Relaxed structures from a DFT study of interstitial H near the interface of amorphous Al2O3 on amorphous Si3N4

They can include metastable forms and reference structures, such as a clean host or a free molecule. Learned potentials proposed many of the starting structures, and made any amorphous part.

A periodic cell (Al104HN144O156Si108, charge +1), relaxed in HSE06:
513
Lattice="11 11 0 -11 11 0 0 0 22.616" pbc="T T T"
Si 0.878 6.192 0.136
Si 0.875 17.191 0.141
O 0.115 4.733 0.24
Si -5.163 12.137 0.225
Si 5.842 12.14 0.226
N -4.396 13.68 0.216
N 6.623 13.682 0.222
O 0.11 15.734 0.228
N 4.522 4.847 0.274
N 4.529 15.847 0.273
N -0.269 1.923 0.405
N 0.13 10.231 0.441
N -0.264 12.923 0.41
N 0.126 21.229 0.44
O 0.018 7.514 0.508
O 0.015 18.517 0.505
Si -0.857 8.885 0.71
Si -0.861 19.88 0.713
N 2.281 3.221 0.791
Al -8.993 9.9 0.759
Al 2.009 9.9 0.754
N 2.288 14.222 0.777
Si -5.003 15.199 0.754
Si 6 15.201 0.754
Al -2.214 2.367 0.95
Al -2.197 13.366 0.962
O -2.389 11.563 1.104
O 8.616 11.566 1.112
Si -7.831 12.739 1.073
Si 3.174 12.745 1.069
N 2.177 6.022 1.217
N 2.198 17.03 1.175
Si 3.154 4.61 1.277
N 1.972 11.616 1.332
Si 3.148 15.614 1.275
Si 3.297 7.314 1.409
N -4.085 9.125 1.383
N 6.906 9.134 1.383
N -9.039 11.617 1.356
Si 3.301 18.313 1.406
Si 0.288 0.651 1.504
Si 0.305 11.655 1.51
N -2.215 6.04 1.674
N -2.238 17.041 1.666
N -4.926 11.569 1.804
N 6.08 11.583 1.807
N -8.514 8.679 2.024
N 2.475 8.676 2.025
Si -3.493 10.7 1.982
Si 7.504 10.7 1.984
N -4.57 4.663 2.341
N -1.484 8.985 2.265
N -4.578 15.659 2.338
N -1.491 19.982 2.266
N -6.308 6.997 2.386
N 4.683 7 2.386
Si -5.146 8.345 2.513
Si 5.848 8.351 2.517
N -6.95 12.877 2.543
N 4.045 12.881 2.544
Si -2.352 7.502 2.621
Si -2.368 18.496 2.617
N -2.164 3.174 2.682
Si -2.864 4.749 2.653
N -2.173 14.163 2.679
Si -2.86 15.742 2.664
N 3.661 4.496 2.985
Si -6.104 11.393 3.043
Si 4.893 11.405 3.04
N 3.674 15.485 2.967
N -0.084 0.323 3.141
N -6.166 9.581 3.122
N 4.823 9.593 3.112
N -0.073 11.321 3.143
Si 5.104 5.466 3.168
Si 5.089 16.457 3.16
N -3.914 7.478 3.342
N 7.071 7.484 3.341
H 0.94 5.33 3.475
Si -7.806 9.281 3.46
Si 3.185 9.296 3.456
Si -1.294 10.134 3.584
Si 9.696 10.124 3.586
N -2.903 10.778 3.632
N 8.092 10.781 3.634
Si -7.604 13.933 3.715
Si 3.367 13.939 3.714
N -8.131 10.953 3.891
N 2.852 10.958 3.894
N 1.688 2.512 3.955
Si -9.653 11.819 4.02
Si 1.336 11.846 4.05
N 1.683 13.516 3.97
N -1.513 7.222 4.054
N 0.352 15.94 4.13
N -1.57 18.207 4.063
N 0.324 4.918 4.164
Si -2.172 3.096 4.428
Si -2.141 14.109 4.435
N -2.58 15.964 4.447
N -2.575 4.968 4.454
N -5.384 11.718 4.543
N 5.61 11.725 4.545
Si -0.967 5.823 4.738
Si -3.805 6.458 4.712
Si -0.865 16.826 4.695
Si -3.751 17.445 4.705
N -5.316 5.641 4.787
N -5.298 16.65 4.786
Si 0.739 3.493 5.014
Si -3.777 11.442 4.967
Si 7.211 11.43 4.97
Si 0.704 14.58 4.974
N -8.244 8.804 5.116
N 2.754 8.802 5.112
N -0.95 9.504 5.156
N -0.956 20.503 5.156
N -3.316 13.191 5.29
N 7.681 13.189 5.298
N -6.973 13.786 5.344
N 4.022 13.798 5.345
N -0.784 2.881 5.505
N -0.766 13.799 5.491
Si -1.677 8 5.619
Si -8.272 10.5 5.591
Si 2.725 10.501 5.589
Si -1.68 18.985 5.606
N 1.172 11.247 5.677
N -9.828 11.252 5.658
Si -6.097 12.386 5.897
Si 4.89 12.398 5.895
N -3.376 7.478 5.994
N -3.377 18.479 6.005
N -0.769 6.66 6.227
N -0.747 17.692 6.211
N -3.788 10.308 6.333
N 7.208 10.314 6.338
Si -0.114 21.427 6.341
Si 5.21 5.536 6.414
Si -0.111 10.424 6.351
Si 5.191 16.528 6.422
N 1.512 3.729 6.512
Si 2.958 7.843 6.482
N 1.491 14.733 6.512
Si 2.951 18.836 6.482
N -7.182 11.286 6.619
N 3.817 11.285 6.618
Si 3.191 3.441 6.698
N -6.37 7.24 6.717
N 4.63 7.242 6.72
Si 3.16 14.443 6.692
Si -3.815 13.905 6.807
Si 7.172 13.908 6.817
N 3.79 4.963 7.039
N -1.251 11.508 7.041
N 9.742 11.529 7.013
Si -3.827 8.675 7.085
Si 7.182 8.676 7.089
N 3.78 15.957 7.054
Si -0.971 2.187 7.188
N 1.846 6.731 7.22
N -4.946 12.639 7.179
N 6.047 12.643 7.18
Si -0.959 13.174 7.164
N 1.846 17.737 7.234
N -4.719 15.38 7.257
N 6.279 15.386 7.257
Si -2.624 10.692 7.529
Si 8.373 10.704 7.529
Si 0.174 6.503 7.583
N -2.192 8.983 7.627
N 8.801 9.007 7.648
N 0.457 9.418 7.612
Si 0.166 17.507 7.572
N 0.455 20.442 7.614
N -2.383 2.891 7.828
N -7.806 8.986 7.834
N 3.193 8.985 7.835
N -2.374 13.882 7.818
Si 0.885 3.928 8.148
N -7.5 13.527 8.125
N 3.492 13.527 8.122
Si 0.873 14.928 8.137
Si 2.945 5.843 8.236
Si -6.442 7.999 8.242
Si 4.562 8.004 8.242
Si -7.464 11.833 8.22
Si 3.527 11.834 8.217
Si 2.931 16.839 8.247
N 0.26 2.383 8.467
N -0.301 5.07 8.473
N 0.254 13.381 8.47
N -0.308 16.077 8.472
N -4.813 8.428 8.559
N 6.187 8.436 8.56
Si -0.83 8.86 8.61
Si -9.168 9.656 8.629
Si 1.83 9.652 8.63
Si -0.829 19.868 8.609
N -8.947 11.325 8.816
N 2.045 11.32 8.814
Si -4.728 12.111 8.817
Si 6.263 12.113 8.818
N -0.32 7.365 8.971
N -3.383 11.031 9.032
N 7.621 11.051 9.035
Si -4.957 15.064 9.03
Si 6.03 15.068 9.034
N -0.318 18.374 8.966
N 2.159 4.602 9.065
N 2.144 15.599 9.074
N 3.824 6.886 9.384
N -6.223 11.482 9.372
N 4.77 11.48 9.37
N 3.822 17.885 9.387
Si -2.719 3.252 9.489
Si -2.704 14.25 9.477
Si 3.269 3.43 9.594
N -3.505 4.816 9.588
N -4.291 13.549 9.563
N 6.696 13.553 9.566
Si 3.257 14.428 9.592
N -3.495 15.814 9.583
Si 1.192 1.535 9.682
Si 1.184 12.535 9.677
Si -0.418 6.032 9.958
N -1.086 9.792 9.958
N -6.328 15.311 10.001
N 4.661 15.31 10.003
Si -0.415 17.041 9.952
N -1.082 20.8 9.961
Si -4.808 8.442 10.297
Si 6.195 8.444 10.296
N 1.606 9.146 10.26
N 1.607 20.152 10.26
Si -2.615 10.329 10.429
Si 8.387 10.335 10.427
N 2.338 2.456 10.627
N 2.335 13.447 10.628
Al -7.931 8.121 10.698
Al 3.071 8.121 10.698
N -1.652 3.081 10.82
O -4.703 6.754 10.845
O 6.302 6.754 10.841
N -6.3 9.107 10.837
N 4.701 9.106 10.839
N -1.648 14.078 10.817
Si -3.337 5.746 10.907
O -1.788 6.192 10.917
Si 0.298 10.046 10.948
Si -6.417 10.851 10.944
Si 4.583 10.851 10.942
Si -3.33 16.746 10.902
O -1.785 17.199 10.916
Si 0.3 21.051 10.95
N 0.273 0.84 10.97
Al 4.576 5.81 11.04
N 0.271 11.832 10.969
Al 4.567 16.809 11.041
O 0.716 5.911 11.069
O 0.716 16.925 11.069
N -3.523 9.052 11.2
N 7.479 9.058 11.199
Si -1.16 1.606 11.562
Si -1.16 12.603 11.56
N -2.351 11.44 11.658
N 8.651 11.443 11.66
O 3.439 6.902 11.941
O -7.746 11.118 11.915
O 3.257 11.111 11.922
O 3.436 17.905 11.943
N -5.321 11.428 12.125
N 5.679 11.431 12.122
Al -8.345 12.765 12.31
Al 2.654 12.762 12.309
Al -1.771 4.007 12.427
O -3.33 4.986 12.444
O -0.026 9.577 12.413
Al -1.769 15.005 12.421
O -3.328 15.985 12.439
O -0.019 20.589 12.418
O 4.967 5.177 12.805
Al 0.943 5.801 12.77
O 4.965 16.178 12.807
Al 0.941 16.805 12.768
Al -3.641 11.309 12.886
Al 7.358 11.309 12.886
Al -3.694 8.466 12.98
Al 7.307 8.468 12.978
O -7.007 13.77 13.085
O 3.991 13.769 13.086
O -1.186 2.329 13.177
O -1.187 13.326 13.176
O -0.43 4.708 13.261
O -0.43 15.707 13.257
O 1.992 4.447 13.354
Al -6.242 10.234 13.4
Al 4.75 10.236 13.393
Al -5.653 12.752 13.432
Al 5.346 12.752 13.431
O 1.992 15.45 13.353
O -4.833 7.245 13.477
O 6.169 7.245 13.473
Al -6.696 7.253 13.474
Al 4.306 7.252 13.472
O 1.431 1.71 13.708
O 1.134 7.192 13.712
Al -1.063 9.722 13.715
O 1.43 12.709 13.707
O 1.132 18.194 13.713
Al -1.062 20.723 13.717
Al -4.507 5.498 13.824
O -2.122 8.269 13.81
Al -4.503 16.497 13.819
O -2.121 19.271 13.809
Al 0.635 3.367 13.918
Al 3.686 4.409 13.941
O -7.066 8.861 13.907
O 3.934 8.859 13.907
O -4.378 9.851 13.896
O 6.62 9.852 13.894
O -3.919 12.778 13.919
O 7.081 12.779 13.919
Al 0.636 14.368 13.916
Al 3.683 15.408 13.942
O -2.255 10.909 14.245
O 8.745 10.91 14.246
O -6.519 11.583 14.482
O 4.482 11.582 14.481
O 3.818 6.17 14.781
Al -2.197 12.713 14.835
Al 8.8 12.713 14.835
O 3.819 17.171 14.784
O 0.282 9.862 14.881
O 0.28 20.862 14.886
Al 0.885 8.197 15.022
Al -10.002 11.535 15.047
Al 0.997 11.536 15.046
Al 0.884 19.197 15.025
O -3.137 5.974 15.09
O -3.136 16.974 15.087
O -5.039 15.287 15.154
O 5.96 15.287 15.158
Al -2.183 7.425 15.408
Al -2.182 18.425 15.406
O -2.253 3.424 15.487
O -2.252 14.423 15.486
Al -3.527 10.266 15.559
Al 7.47 10.265 15.557
O -0.498 1.258 15.707
O 0.556 3.57 15.692
O 3.391 3.686 15.663
O -0.499 12.256 15.707
O 0.556 14.566 15.691
O 3.391 14.686 15.664
O -0.471 7.396 15.962
O -0.472 18.398 15.964
O -8.666 11.13 16.108
O 2.334 11.131 16.106
Al -3.531 4.575 16.188
Al 3.104 6.764 16.242
O 2.2 8.281 16.197
Al -6.744 11.262 16.201
Al 4.257 11.262 16.2
Al -3.529 15.574 16.185
Al 3.102 17.763 16.245
O 2.201 19.281 16.199
O -2.894 8.774 16.338
O 8.103 8.773 16.336
O -4.969 10.689 16.445
O 6.031 10.689 16.448
O -2.835 11.867 16.424
O 8.164 11.868 16.424
Al -6.045 14.466 16.502
Al 4.953 14.467 16.506
Al -0.934 3.574 16.645
O 1.754 5.686 16.598
Al -0.934 14.573 16.645
O 1.751 16.684 16.593
Al 1.977 3.934 16.692
Al 1.975 14.934 16.691
O -6.114 12.764 16.882
O 4.887 12.764 16.88
Al 0.166 6.29 17.185
Al 0.165 17.288 17.186
O -1.219 5.187 17.341
Al -8.673 9.72 17.265
Al 2.326 9.723 17.263
Al -4.382 12.304 17.288
Al 6.618 12.305 17.288
O -1.22 16.186 17.336
Al -1.089 11.81 17.355
Al 9.909 11.809 17.354
O -4.178 14.191 17.354
O 6.823 14.193 17.359
O -4.204 5.673 17.571
O -7.022 10.117 17.591
O 3.977 10.118 17.59
O -4.204 16.672 17.569
O 4.151 6.819 17.654
O 4.148 17.819 17.658
O -1.408 2.489 17.962
O -1.409 13.49 17.963
O -1.448 10.197 18.065
O 9.549 10.194 18.06
O -6.446 15.155 18.094
O 4.554 15.153 18.099
Al -5.156 6.97 18.235
Al 5.845 6.969 18.233
Al -2.801 8.959 18.226
Al 8.198 8.956 18.225
O 1.499 3.423 18.315
O -4.642 8.607 18.306
O 6.357 8.606 18.305
O 1.499 14.423 18.314
O 0.476 0.805 18.363
O 0.478 11.807 18.362
O 1.326 9.269 18.592
Al -5.585 10.104 18.629
Al 5.415 10.104 18.627
O 1.328 20.269 18.596
Al -4.689 15.32 18.742
Al 6.309 15.324 18.745
O 0.804 6.436 18.807
O -2.036 7.444 18.825
O -4.291 11.384 18.838
O 6.708 11.387 18.839
O 0.811 17.437 18.803
O -2.038 18.443 18.825
Al 3.655 6.228 19.296
Al -0.031 10.289 19.281
Al 3.653 17.228 19.3
Al -0.036 21.282 19.275
Al 1.475 1.91 19.417
Al -1.817 5.768 19.376
Al 1.475 12.913 19.419
Al -1.825 16.768 19.38
Al -1.793 3.152 19.519
Al -1.793 14.152 19.521
O -3.087 4.467 19.608
Al -6.985 14.373 19.65
O -3.089 15.464 19.605
O -7.737 12.796 19.697
O 3.263 12.797 19.7
Al 4.015 14.375 19.658
O -0.66 4.468 19.768
O -5.637 6.163 19.844
O 5.362 6.167 19.844
Al 1.266 7.826 19.845
O -0.663 15.472 19.766
Al 1.099 4.801 19.908
Al 1.095 15.805 19.914
Al 1.264 18.82 19.853
O 2.943 4.795 19.972
O 3.074 7.729 19.988
O 2.941 15.795 19.978
O 3.075 18.728 19.996
O -3.003 9.445 20.093
O 7.992 9.443 20.092
O -6.485 10.169 20.159
O 4.518 10.167 20.158
O -5.302 14.427 20.193
O 5.7 14.429 20.198
Al -3.101 11.29 20.298
Al 7.897 11.288 20.297
O -0.139 8.781 20.404
O -2.883 13.084 20.365
O 8.121 13.085 20.369
O -0.144 19.781 20.401
O -1.211 11.256 20.457
O 9.787 11.253 20.452
Al -1.789 8.181 20.601
Al -1.793 19.179 20.604
O -9.594 11.532 20.706
O 1.406 11.525 20.7
O 1.041 3.144 20.916
O 1.034 14.139 20.913
Al -7.674 11.351 20.96
Al 3.331 11.352 20.96
O -1.912 6.449 21.086
O -1.924 17.449 21.087
O 1.145 6.305 21.154
Al -6.902 8.711 21.173
Al 4.095 8.707 21.171
Al -3.781 14.403 21.22
Al 7.224 14.408 21.218
O 1.131 17.311 21.151
O -5.091 8.103 21.471
O 5.895 8.102 21.487
Al -0.065 0.508 21.693
Al -0.06 11.513 21.698
Al -5.673 6.345 21.848
Al 5.322 6.34 21.846
O -4.251 11.066 21.795
O 6.755 11.068 21.797
O -8.122 9.776 21.896
O 2.884 9.775 21.895
O -4.161 5.277 22.223
Al -3.936 9.244 22.17
Al 7.06 9.244 22.174
O -4.17 16.269 22.216
O -2.212 3.745 22.287
O -2.125 8.773 22.284
O -2.219 14.736 22.285
O -2.13 19.776 22.285
N -6.815 12.205 22.408
N 4.196 12.211 22.403
Al -2.289 5.496 22.524
O 3.886 7.434 22.48
O -7.084 7.452 22.488
Al -2.291 16.489 22.527
Si 0.789 3.248 22.566
Si 0.79 14.251 22.568
